Computed values

When Ge1 Li2 Mn2 O5 [Imm2, No. 44] is calculated with r²SCAN, the atomic volume is 11 Å³ per atom.
When Cd1 Hg1 S2 [I-42d, No. 122] is calculated with r2SCAN+rVV10, the atomic volume is 25 Å³ per atom.
When As4 Ba2 Si1 [I-42d, No. 122] is calculated with r2SCAN+rVV10, the atomic volume is 29 Å³ per atom.
We ran GGA-PBEsol on Co4 Fe3 In1 [Im-3m, No. 229] and found that its atomic volume is 12 Å³ per atom.
We ran r²SCAN on Ge2 Mn1 Pd1 [P-3m1, No. 164] and found that its atomic volume is 17 Å³ per atom.
We ran r²SCAN on U3N5 [C2/m] and found that its atomic volume is 14 Å³ per atom.
We ran r²SCAN on Lu2 O4 Zn1 [Pnma, No. 62] and found that its atomic volume is 14 Å³ per atom.
We ran r²SCAN on Co2 Fe13 Rh5 [I4/mmm, No. 139] and found that its atomic volume is 13 Å³ per atom.
When Ca2 Mg1 S3 [Pnma, No. 62] is calculated with r²SCAN, the atomic volume is 23 Å³ per atom.
When Al2 Ga1 Ni4 [I4/mmm, No. 139] is calculated with r²SCAN, the atomic volume is 12 Å³ per atom.
When Ag1 Co3 O12 Ru4 [Im-3, No. 204] is calculated with r²SCAN, the atomic volume is 10 Å³ per atom.
We ran r²SCAN on Al1 Co3 Ga1 Mn1 [P3m1, No. 156] and found that its atomic volume is 12 Å³ per atom.
When Na4 Pd1 Pt1 Te4 [Pmc21, No. 26] is calculated with r2SCAN+rVV10, the atomic volume is 27 Å³ per atom.
We ran HSE on KLaRe2O6 [Pmn21] and found that its atomic volume is 12 Å³ per atom.
When B4 Mo3 O15 [Pm, No. 6] is calculated with r²SCAN, the atomic volume is 12 Å³ per atom.
When Ir8 Se36 W7 [P3, No. 143] (nonmagnetic calculation) is calculated with r2SCAN+rVV10, the atomic volume is 21 Å³ per atom.
We ran r2SCAN+rVV10 on K4 Mo2 O11 [P1, No. 1] (nonmagnetic calculation) and found that its atomic volume is 16 Å³ per atom.
We ran r2SCAN+rVV10 on Li2C2O4·6H2O [P-1, No. 2] and found that its atomic volume is 8 Å³ per atom.
We ran r²SCAN on Mn2 Ni1 [Pnma, No. 62] and found that its atomic volume is 13 Å³ per atom.
When O6 Sc1 V2 [Cm, No. 8] is calculated with r2SCAN+U+rVV10, the atomic volume is 13 Å³ per atom.
We ran r2SCAN+U+rVV10 on Co1 Cu2 O5 Sb1 [Cm, No. 8] and found that its atomic volume is 11 Å³ per atom.
When SrFeC [P21/c] is calculated with r²SCAN, the atomic volume is 17 Å³ per atom.
When Sn2 V2 Zn1 [Cmce, No. 64] is calculated with r²SCAN, the atomic volume is 18 Å³ per atom.
When Co1 Si2 Sn1 [Pmmn, No. 59] is calculated with r²SCAN, the atomic volume is 16 Å³ per atom.
We ran r2SCAN+U on Cu2 Ni1 O4 [C2/c, No. 15] and found that its atomic volume is 10 Å³ per atom.
When Ti4CuO2 [Cmcm] is calculated with r²SCAN, the atomic volume is 12 Å³ per atom.
When B2 Ca7 [Pmc21, No. 26] is calculated with r²SCAN, the atomic volume is 33 Å³ per atom.
When Co2 Ge1 O5 [Pnma, No. 62] is calculated with r2SCAN+U, the atomic volume is 11 Å³ per atom.
We ran r2SCAN+rVV10 on CuMgNiCoSe4 [P3m1] and found that its atomic volume is 19 Å³ per atom.
When Co8 Ge3 Mn4 P1 [I4/mmm, No. 139] is calculated with r²SCAN, the atomic volume is 11 Å³ per atom.
When F6 Sr1 Te1 [P21/c, No. 14] is calculated with r²SCAN, the atomic volume is 15 Å³ per atom.
When Pt2ThO4 [I41/a] is calculated with r²SCAN, the atomic volume is 13 Å³ per atom.